First-principles data

Task: estimate the r2SCAN-D4//ωB97X-D3(BJ) result for the gas-phase dissociative electron attachment e⁻ + AcOMe → CH3C(O)OCH2 + H⁻ (parent molecule: methyl acetate) (remark: not checked against measurements; a structure keeps a stray imaginary mode).
Answer: thermodynamic threshold (T = 0 K) 3.28 eV

Task: estimate the r2SCAN on HSE06 geometries result for a carbon–zinc defect pair (C_Si–Zn_Si) in Si (charge -1, spin 1/2, about Cs symmetry, nucleus: Si with 4 Si at 2.35 to 2.36 Å, 3.88 Å from the atom with the most spin, mean of 2 alike) (remark: the isotropic part lacks core polarization).
Answer: isotropic hyperfine constant a(²⁹Si) -10.5 MHz and b(²⁹Si) (A∥ = a + 2b) -2.71 MHz

Q: What does ωB97X-D3(BJ) give for the transition state of the gas-phase reaction MoO2Br2 + B(OH)(OSiH3)2 → MoO2(OB(OSiH3)2)Br + HBr (singlet path; second reactant: a molecular model of boron's hydroxyl; surface modeled: silica) (remark: another of the model's groups binds in the highest saddle, which may lie too low)?
A: The Mo-Br distance (breaking bond) is 2.92 angstrom, the Mayer bond order (MBO) of the Mo–Br bond being broken is 0.48, the H-O distance (breaking bond) is 1.31 angstrom, the Mayer bond order (MBO) of the H–O bond being broken is 0.29, the Mo···O separation in the nascent bond is 2.08 angstrom and the Mo–O Mayer bond order (forming bond) is 0.53.

Q: What does rev-vdW-DF2 give for CCHCHCC adsorbed on Sc/Si-terminated ScSi(010) (axes c < a < b) (remark: this method missed its lab check)?
A: The energy of formation from CH4(g) and H2(g) is 6.77 eV.

Task: estimate the transition-state theory on r2SCAN+rVV10 result for the reaction Hf(NMe2)4 → Hf(NMe2)3* + NMe2* (Hf(NMe2)4 = tetrakis(dimethylamido)hafnium) at a full inhibitor layer of pyrrole (bound by pyrrole → C4H4N* + ½ H2; 4.0 per nm²), less one molecule per cell, on bare (111) face of copper (1.48 nm² cell, gas at 10 Pa) (remark: not checked against measurements; from a constrained structure, not a true saddle; the inhibitors move aside, over an unknown barrier; with estimated vibrations).
Answer: base-10 logarithm of the Arrhenius A factor for reaction from the adsorbed precursor state in s⁻¹ at 250 °C 13.1 and log10 k_fwd (k_fwd in s⁻¹, adsorbed reactant) at 250 °C 8.8

Task: estimate the optB88-vdW//rev-vdW-DF2 result for the reaction Ir(Me-amd)(CO)2* → Ir(CO)2* + Me-amd* on Si-terminated IrSi(011) (axes b < a < c) (Me-amd: N,N'-dimethylacetamidinate) (remark: this method puts whole depositions too far uphill).
Answer: ΔEr (each adsorbed species calculated separately) -0.94 eV

Task: estimate the transition-state theory on ωB97M-V//r2SCAN+rVV10 result for the reaction Mo(CO)6 → MoC6O6(NH2)* (in which the surface's Si-N bond parts, with what it took from the surface in brackets) at a full inhibitor layer of benzotriazole (bound by benzotriazole + NH2* → C6H4N3* + NH3; 3.4 per nm²), less one molecule per cell, on amorphous Si3N4 with 4.3 NH2 and 4.3 NH per nm² (1.16 nm² cell, gas at 10 Pa) (remark: not checked against measurements; from a constrained structure, not a true saddle; its edge-sharing tetrahedra may be unusually reactive; one patch of a glass that a learned potential made; the slab has a lower form; with estimated vibrations).
Answer: log10 k_fwd (k_fwd in s⁻¹, adsorbed reactant) at 250 °C -25.8

Task: estimate the ωB97M-V/C-PCM//B3LYP-D4 result for the aqueous cleavage of the Si-O bond of Si(OH)F2-OSiH3 (a cluster model of SiO2) by two HF (3 further explicit waters, etchant at 1 mol/L, its parts already together, associative path) (remark: this method missed its lab check; a structure keeps a stray imaginary mode).
Answer: Gibbs free energy of the third intermediate (adduct) relative to the separated reactants at 25 °C 18.9 kJ mol⁻¹

Task: estimate the hybrid DFT (HSE06) result for In1 La2 Si2 (space group Pbam) (r2SCAN structure, axes c < a < b).
Answer: average carrier speed at the Fermi level 5.32 ×10⁵ m/s

Q: What does HSE06 (partly with r2SCAN force constants) + T-matrix and Boltzmann transport give for oxygen vacancies in O1 Zn1 (neutral, 1e20 defects/cm³, averaged over directions) (remark: the same calculation in r2SCAN missed its lab check; a lower structure may have been missed; this charge state may not be the stable one)?
A: The drop in κ_lat at T = 300 K is 32 % and the increase in inverse thermal conductivity at 300 K is 8.7 m K/kW.

Q: What does rev-vdW-DF2 give for chlorine abstraction from CpTiCl3* by Al(CH3)2Cl* yielding CpTiCl2* and Al(CH3)2Cl2* on the Al-terminated (110) surface of Al3Ti (remark: this method puts whole depositions too far uphill; an adsorbate has partly split)?
A: The ΔEr (each adsorbed species calculated separately) is -1.00 eV.

Q: What does detailed balance with unit sticking on r2SCAN+rVV10//rev-vdW-DF2 give for cyclo-C(CHCH3)CHCHCHCH adsorbed on the Al/Co-terminated CoAl(110) surface (remark: the same calculation in rev-vdW-DF2 missed its lab check on binding energies; the slab's lower magnetic state isn't used)?
A: The log10 k_des(200 °C) in s⁻¹ is -11.0, the log10 k_des(300 °C) in s⁻¹ is -5.8 and the log10 k_des(400 °C) in s⁻¹ is -2.3.

Q: What does ωB97M-V//ωB97X-D3(BJ) give for the gas-phase protolysis MoO2Br2 + (CH3)2NNH2 → MoO2(CH3N(CH3)NH)Br + HBr?
A: The Eckart-barrier tunneling enhancement factor at the highest saddle point at 100 °C is 1, the Eckart-barrier tunneling enhancement factor at the highest saddle point at 200 °C is 1, the Eckart-barrier tunneling enhancement factor at the highest saddle point at 300 °C is 1 and the Eckart-barrier tunneling enhancement factor at the highest saddle point at 400 °C is 1.

Task: estimate the LAK on r2SCAN geometries result for an O atom (bonded to 2 In and 1 Ga; 3.36 Å from the defect) at an O vacancy holding two H (charge 0; as two H on metals; the missing O was bonded to 2 In and 2 Zn; nearest metals In at 2.0 Å, Zn at 2.2 Å, In at 2.3 Å, Zn at 2.5 Å and Zn at 3.5 Å) in low-density non-crystalline InGaZnO4 (mass density 5.53 g/cm³) (remark: such values missed their lab check; a learned potential made the glass).
Answer: electric quadrupole coupling constant C_Q of the O-17 nucleus 3.60 MHz

Q: What does DFT (r2SCAN) give for an In atom (bonded to 5 O at 2.05 to 2.46 Å) in amorphous phase of In-Ga-Zn-O with 4:1:1 cation stoichiometry (defect-free, quenched sample 2) (remark: such values missed their lab check, which had only other elements; a learned potential made the glass)?
A: The indium-115 quadrupolar coupling C_Q is 217 MHz and the quadrupolar asymmetry parameter ηQ is 0.87.

Q: What does DFT (r2SCAN) give for an O atom (bonded to 3 In and 1 Ga at 1.88 to 2.29 Å) in amorphous phase of In-Ga-Zn-O with 3:1:2 cation stoichiometry (defect-free, quenched sample 5) (remark: such values missed their lab check; a learned potential made the glass)?
A: The electric quadrupole coupling constant C_Q of the O-17 nucleus is 1.80 MHz and the quadrupolar asymmetry parameter ηQ is 0.54.

Q: What does r2SCAN ΔSCF on r2SCAN+rVV10 geometries give for an N atom (in C2H6N; bonded to 2 C, and to 2 Pd of the surface) of the adsorbed product of the step SiMe3(NMe2) → SiMe3* + NMe2* on bare Pd(111) (coverage 0.95 per nm²) (remark: not checked against measurements; the product may have lower forms)?
A: The N 1s BE shift from N attached to 2 C and one Si in TMSDMA vapor, after addition of the adsorbate-free substrate's work function is -0.52 eV, the initial-state component of the N 1s chemical shift with respect to N with one Si and 2 C neighbours in N,N-dimethyltrimethylsilylamine vapour, after addition of the pre-adsorption surface work function is 3.43 eV and the ΔBE_final(N 1s) (screening term, vs N bonded to 2 C and Si in gas-phase Me3SiNMe2, adsorbate-free surface WF added) is -3.95 eV.

Q: What does DLPNO-CCSD(T)/CBS//B3LYP-D4 plus ωB97M-V/SMD solvation give for the aqueous reaction Si(CH3)3(OSi(OH)3) + NH2OH → Si(CH3)3(ONH2) + Si(OH)4 (undissociated molecules at 1 mol/L in pure water, no explicit solvent) (remark: checked against only a few measurements)?
A: The reaction Gibbs energy ΔrG at 25 °C is 15.9 kJ mol⁻¹.

Q: What does r2SCAN on r2SCAN+rVV10 geometries give for a surface Hf atom (bonded to 6 O, and to O of the adsorbate; 1.6 Å below the adsorbate-free surface's top heavy atom; one of 2 alike) beside intact adsorbed RuO4 on hydroxylated monoclinic HfO2(-111), with 2.3 terminal OH and 2.3 bridging OH per nm² (coverage 0.76 per nm²)?
A: The ground-state Bader charge of Hf is 2.66 e, the Hf Bader charge (core-hole state, incl. hole charge) is 2.82 e and the initial-state ΔBE(Hf 4f7/2) range across like atoms (max − min) is 0.11 eV.

Q: What does r2SCAN+rVV10//rev-vdW-DF2 give for Al(CH3CH(CH2)CH3)(N(CH3)2) adsorbed on Al-terminated Al3Ta(110) (remark: the same calculation in rev-vdW-DF2 missed its lab check)?
A: The E_f (vs. Al(s), CH4(g), NH3(g), H2(g)) is 2.94 eV.

Q: What does ωB97M-V//ωB97X-D3(BJ) give for the gas-phase dissociation AlCpH2⁻ (rearranged) → AlCpH + H⁻ (remark: not checked against measurements; the ion is at best metastable)?
A: The ΔE_diss(0 K) is 2.63 eV.

Q: What does DFT (r2SCAN) give for a fluorine–nitrogen defect pair (F_O–N_O) in bixbyite In2O3 (space group Ia-3) (in its lowest form at each charge) (remark: the pair may not be bound; not checked against measurements)?
A: The min eig(Pij), elastic dipole tensor, q = +2, EF − E_VBM = 0 (positive for expansion) is 0.4 eV, the elastic dipole P_mid (intermediate eigenvalue, positive for outward expansion of the crystal), charge +2, EF = VBM is 5.1 eV and the largest principal elastic dipole component, q = +2, Fermi level referenced to and set at the VBM (positive sign for lattice dilation) is 12.3 eV.

Task: estimate the a collision-limit estimate on PBE0-D3(BJ) result for the gas-phase reaction BiMe2(OSiMe3) → BiMe2 + OSiMe3 (remark: not checked against measurements).
Answer: log10 of the upper limit to the high-pressure-limit rate constant (s⁻¹) at 200 °C -15.2, log10 of the upper limit to the high-pressure-limit rate constant (s⁻¹) at 300 °C -9.2 and log10 of the upper limit to the high-pressure-limit rate constant (s⁻¹) at 400 °C -5.0

Task: estimate the scalar-relativistic MP2 result for a free pair of neutral zinc and niobium atoms (lowest electronic state found, head-on collision, by centre-of-mass energy) (remark: not checked against measurements).
Answer: classical turning point at 1 eV 2.098 angstrom, classical turning point at 3 eV 1.896 angstrom, classical turning point at 30 eV 1.343 angstrom and classical turning point at 100 eV 1.059 angstrom

Q: What does CCSD(T)//ωB97X-D3(BJ) give for gaseous RuF2(OH) (name: difluoro(hydroxo)ruthenium) (remark: not checked against measurements; a ground state's spin is unsure; not a one-electron transition, so may not be a spectrum's first strong band)?
A: The vertical detachment energy (VDE) of the anion is 3.29 eV.

Task: estimate the transition-state theory on optB88-vdW//r2SCAN+rVV10 result for trichloro(propyl)silane adsorbed on methylated amorphous SiO2 with 2.8 × 10¹⁴ Si-CH3/cm² and 1.4 × 10¹⁴ OH/cm² (SiOCH model) (1.45 nm² cell) (remark: not checked against measurements; one patch of a glass that a learned potential made; the slab may have a lower form).
Answer: activation energy for molecular desorption from the Arrhenius equation at 250 °C 0.78 eV, log10 of the rate coefficient for molecular desorption in s⁻¹ at 150 °C 8.1, log10 of the rate coefficient for molecular desorption in s⁻¹ at 250 °C 9.9, log10 of the rate coefficient for molecular desorption in s⁻¹ at 350 °C 11.0 and log10 of the rate coefficient for molecular desorption in s⁻¹ at 450 °C 11.9

Q: What does DFT (r2SCAN) give for wurtzite AlN with 6.25% Mg and 2.08% Mo on the cation sublattice (stress-free, one quasi-random Al44Mg3MoN48 cell, single domain) (remark: not checked against measurements)?
A: The elastic stiffness constant C11 is 381 GPa, the elastic stiffness constant C12 is 135 GPa, the elastic stiffness constant C13 is 105 GPa, the elastic stiffness constant C33 is 337 GPa and the elastic stiffness constant C44 is 115 GPa.

Q: What does hybrid DFT (HSE06) give for a nitrogen substitutional on oxygen (N_O) in ordered Hf0.5Zr0.5O2 (space group Pc) (an ordered alloy, in its lowest form at each charge) (remark: the supercell may bias an open shell's anisotropy; not checked against measurements)?
A: The change in defect formation energy at -1.5% volumetric strain under hydrostatic deformation, charge state +2, Fermi level at the VBM is 126 meV, the change in defect formation energy at +1.5% volumetric strain under hydrostatic deformation, charge state +2, Fermi level at the VBM is -132 meV, the strain-induced shift in formation energy under -2% in-plane biaxial strain on (001), q = +2, EF = E_VBM is 180 meV, the strain-induced shift in formation energy under +2% in-plane biaxial strain on (001), q = +2, EF = E_VBM is -196 meV, the strain-induced shift in formation energy for charge state q = +2 with EF at the valence band maximum, uniaxial stress along [100], ε = -1% is 25 meV and the strain-induced shift in formation energy for charge state q = +2 with EF at the valence band maximum, uniaxial stress along [100], ε = +1% is -25 meV.

Task: estimate the detailed balance with unit sticking on rev-vdW-DF2 result for RuO3 adsorbed on Ru(10-15) (remark: this method missed its lab check on binding energies).
Answer: log10 k_des(200 °C) in s⁻¹ -48.8, log10 k_des(300 °C) in s⁻¹ -37.1 and log10 k_des(400 °C) in s⁻¹ -28.9

Task: estimate the ωB97M-V//ωB97X-D3(BJ) result for the gas-phase dissociative ionization e⁻ + MoCl5(NHMe) → MoCl5 + NHMe⁺ (rearranged) + 2 e⁻ (remark: not checked against measurements; far from the other functionals).
Answer: thermodynamic threshold (T = 0 K) 7.15 eV

Task: estimate the scalar-relativistic r2SCAN result for a free pair of neutral germanium and strontium atoms (lowest electronic state found, spin-unrestricted).
Answer: ⟨S²⟩ at 0.7 Å 6.02, ⟨S²⟩ at 0.8 Å 0.00, ⟨S²⟩ at 0.9 Å 0.00, ⟨S²⟩ at 1 Å 0.00, ⟨S²⟩ at 1.1 Å 0.00 and ⟨S²⟩ at 1.2 Å 0.00

Q: What does optB88-vdW//rev-vdW-DF2 give for atomic Cl adsorbed on Ru/Si-terminated CsCl-type RuSi(110) (remark: the same calculation in rev-vdW-DF2 missed its lab check)?
A: The energy of adsorption (negative = exothermic) is -2.99 eV and the energy of formation from HCl(g) and H2(g) is -0.78 eV.